HSE06-D3(BJ)//r2SCAN+rVV10 run on Si(100)(2×1) with two F atoms per dimer (one on each Si), etch step (*Si)2(*SiF)CF → the surface without it + CF2(g) (CF2 leaving, with its neighbour's F; C in place of the reacting Si atom), 1.18 nm² surface cell (remark: its k-points omit Γ, so the gap may be too wide; the saddle covers only part of the step) finished: calculated gap between the highest occupied and lowest unoccupied levels of the thin slab at the TS, including surface states = 0.90 eV
HSE06-D3(BJ)//r2SCAN+rVV10 run on α-cristobalite SiO2(101) with 4.9 single silanols per nm², etch step (*O)3Si(SH) + H2O(g) → (*O)3Si(OH) + H2S(g) (H2O replacing SH), 1.63 nm² cell finished: calculated E_gap (thin slab, incl. surface states, before reaction) = 6.45 eV, slab HOMO energy vs. vacuum before the reaction step = -7.90 eV, E_LUMO − E_vac of the slab before reaction = -1.45 eV, calculated gap between the highest occupied and lowest unoccupied levels of the thin slab at the TS, including surface states = 5.39 eV, calculated HOMO–LUMO gap of the thin slab after the step (including surface states, any gaseous product removed) = 7.76 eV, position of the slab's highest occupied electronic level after the step and loss of any gaseous product (vacuum level set to zero) = -9.20 eV